PBEsol on HSE06 geometries run on bixbyite In2O3 (Ia-3), N on O's site next to Sn on In's site, charge +1, spin 1/2, on the In site with 6 O at a mean 2.18 Å, about C1 symmetry, nucleus: N with 1 Sn at 2.12 Å and 3 In at 2.17 to 2.51 Å, part of the defect and with the most spin finished: isotropic ¹⁴N hyperfine coupling a = 19.9 MHz, axial ¹⁴N hyperfine coupling b (A∥ = a + 2b) = 31.2 MHz, quadrupole coupling eQVzz/h of ¹⁴N = 4.09 MHz, net spin on the atom (in its Voronoi cell) = 0.710 electrons
HSE06 run on polar orthorhombic HfO2 (Pca21), Ti–N complex (Ti_Hf–N_O), charge 0, spin 1/2, on the O site with 3 Hf at a mean 2.10 Å, about C1 symmetry, nucleus: N with 1 Ti at 1.94 Å and 2 Hf at 2.26 Å, part of the defect and with the most spin (remark: this charge is never the stable one; the electron may be partly the host's own) finished: isotropic ¹⁴N hyperfine coupling a = 21.4 MHz, axial ¹⁴N hyperfine coupling b (A∥ = a + 2b) = 36.9 MHz, quadrupole coupling eQVzz/h of ¹⁴N = 5.50 MHz, field-gradient asymmetry η = 0.08, net spin on the atom (in its Voronoi cell) = 0.846 electrons, net s spin on the atom (in its PAW sphere) = 0.018 electrons
PBEsol on HSE06 geometries run on AlN, Li dopant on an Al site, charge 0, spin 1, about Cs symmetry, nucleus: N with 4 Al at 1.89 Å, 2.9 Å from the atom with the most spin, mean of 5 alike finished: isotropic ¹⁴N hyperfine coupling a = 0.98 MHz, axial ¹⁴N hyperfine coupling b (A∥ = a + 2b) = 1.42 MHz, quadrupole coupling eQVzz/h of ¹⁴N = 0.25 MHz, net spin on the atom (in its Voronoi cell) = 0.053 electrons
HSE06 run on Ge, N-vacancy complex (V_Ge–N_Ge), at the measured lattice, charge -2, spin 1/2, about Cs symmetry, nucleus: N with 3 Ge at 1.94 to 1.95 Å, part of the defect, 4.18 Å from the atom with the most spin (remark: probably depends on the cell's size; sensitive to the k-mesh) finished: isotropic ¹⁴N hyperfine coupling a = 0.13 MHz, axial ¹⁴N hyperfine coupling b (A∥ = a + 2b) = 0.17 MHz, quadrupole coupling eQVzz/h of ¹⁴N = -4.74 MHz, field-gradient asymmetry η = 0.05, net spin on the atom (in its Voronoi cell) = 0.004 electrons, net p spin on the atom (in its PAW sphere) = 0.002 electrons
DD-PBE0 on HSE06 geometries run on wurtzite GaN (P63mc), Mn on Ga's site next to a vacancy of Ga, charge +2, spin 5/2, about Cs symmetry, nucleus: N with 3 Ga at 1.93 to 1.94 Å, 5.13 Å from the atom with the most spin (remark: a state with opposed spins is lower; the ground state is unsure) finished: isotropic ¹⁴N hyperfine coupling a = 6.22 MHz, axial ¹⁴N hyperfine coupling b (A∥ = a + 2b) = 7.73 MHz, quadrupole coupling eQVzz/h of ¹⁴N = 4.37 MHz, net spin on the atom (in its Voronoi cell) = 0.859 electrons
PBEsol on HSE06 geometries run on BN (F-43m), Mg–C complex (Mg_B–C_N), charge +1, spin 1/2, about C1 symmetry, nucleus: N with 3 B at 1.52 to 1.53 Å and 1 Mg at 1.93 Å, with the most spin (remark: probably depends on the cell's size) finished: isotropic ¹⁴N hyperfine coupling a = 5.94 MHz, axial ¹⁴N hyperfine coupling b (A∥ = a + 2b) = 12.7 MHz, quadrupole coupling eQVzz/h of ¹⁴N = -0.79 MHz, net spin on the atom (in its Voronoi cell) = 0.228 electrons
PBEsol on HSE06 geometries run on alpha-quartz GeO2 (P3121), Y–N complex (Y_Ge–N_O), charge 0, spin 1, about C1 symmetry, nucleus: N with 1 Ge at 1.87 Å and 1 Y at 2.56 Å, part of the defect and with the most spin finished: isotropic ¹⁴N hyperfine coupling a = 13.1 MHz, axial ¹⁴N hyperfine coupling b (A∥ = a + 2b) = -20.6 MHz, quadrupole coupling eQVzz/h of ¹⁴N = -3.26 MHz, net spin on the atom (in its Voronoi cell) = 1.779 electrons
PBEsol on HSE06 geometries run on beta-Si3N4 (P63/m), Mg on Si's site next to Si on N's site, charge -2, spin 1/2, on the N site with 3 Si at a mean 1.74 Å, about Cs symmetry, nucleus: N with 3 Si at 1.69 to 1.78 Å, 2.83 Å from the atom with the most spin, mean of 2 alike finished: isotropic ¹⁴N hyperfine coupling a = 22.9 MHz, axial ¹⁴N hyperfine coupling b (A∥ = a + 2b) = 2.86 MHz, quadrupole coupling eQVzz/h of ¹⁴N = -2.14 MHz, net spin on the atom (in its Voronoi cell) = 0.062 electrons